Simulation summary

## UBiTe (P4/nmm), +3% biaxial strain in the (001) plane, other dimensions held
HSE06 hybrid DFT results
calculated band-gap energy: 0.00 eV

## cubic GaPdRhNi (F-43m), -2% biaxial strain in the (001) plane
DFT-LDA results
calculated band-gap energy: 0.00 eV